compound	symmetry	case	method	remark	result
tetragonal LuCoGe₃	I4mm	-	LDA	-	density of electronic states g(E) within roughly 0.2 eV on either side of the Fermi level 0.281 states/eV per atom
L12 Fe3Pt	Pm-3m	-0.5% biaxial strain in the (111) plane	MACE-MPA-0 (machine-learned potential)	-	E_strained − E_unstrained 0.653 meV per atom; mean biaxial stress (tension positive) -1.611 GPa
TiMoRu2	P4/mmm	-0.8% biaxial strain in the (100) plane	AM05	-	theoretical band gap 0.0 eV
monoclinic C₄H₇BrINO₂	Cc	-	r2SCAN	-	formation energy -0.4 eV per atom
1T-silicon ditelluride	P3̄m1	-1.5% uniaxial strain parallel to [112̄0]	r2SCAN+D3(BJ)	-	cell volume per atom 28 Å3/atom
orthorhombic vanadium monotelluride (VTe)	Cmcm	-	PBEsol+DMFT	-	maximum PM-phase persistent d-shell moment 2.655 μ_B; max. d-shell μ_inst 2.938 μ_B
rhombohedral BFO	-	-	vdW-DF-C09	-	theoretical band gap 0.8 eV
rhombohedral LaInS₂	R3̄m	under 1.5 GPa pressure	HSE06	-	cell volume per atom 28 Å3/atom
Ba2SnTiO6	Fm-3m	-	WC	-	formation energy -2.8 eV per atom
RuMo4Ni	P3m1	at 7.5 GPa	r2SCAN	-	density of electronic states g(E) within roughly 0.2 eV on either side of the Fermi level 0.867 states/eV per atom
tetragonal Al₄GeSb₂Se	I4̄2m	-	r2SCAN	-	second-order elastic constant C13 41.99 GPa; second-order elastic constant C33 90.24 GPa; second-order elastic constant C44 42.37 GPa; polycrystalline Poisson's ratio ν (Hill average) 0.257; isotropic aggregate V_P 5.110 km s⁻¹; polycrystalline transverse sound velocity 2.921 km s⁻¹
AgZn5	P4/mmm	-	PBEsol+D3(BJ)	doubtful: it includes the strain energy of another functional's geometry	formation energy 0.0 eV per atom